Crystal	Symmetry	Case	Theory	Surface energy [J/m2]
BaGa3Sn	I4mm	(112) surface	r2SCAN	0.61
monoclinic Ag₈Cd₄Ge₃NbTe₁₂Se₄ (201̄)	No. 8	-	r2SCAN+rVV10	0.38
Zr6Ru7Al16	Fm-3m	(100) surface	r2SCAN+rVV10	2.26
Nb3SnH	Ama2	(110) surface	r2SCAN	1.89
tetragonal NiTa₄B (211)	No. 124	NM calculation	r2SCAN	2.92
tetragonal Nb₅Te₄ (110)	No. 87	-	PBEsol	0.50
tetragonal Cu₂ThGe₂ (116)	No. 139	-	PBEsol	1.32
cubic double perovskite TaCrSr₂O₆ (211)	-	-	r2SCAN+U	1.75